Simulation summary

1. OH-terminated amorphous SiO$_{2}$ (4.1 OH nm⁻²), band of the antisymmetric Si-O stretch of O bonded to two Si (one mode per cell) at the reacting site after the step O-H* + SiMe3(NC4H8) → O-SiMe2(NC4H8)* + CH4, lateral cell size 1.5 nm²: rev-vdW-DF2 (remark: such values missed their lab check in r2SCAN+rVV10; one small patch, and a learned potential made the glass; the product may have lower forms) harmonic wavenumber 1093 cm-1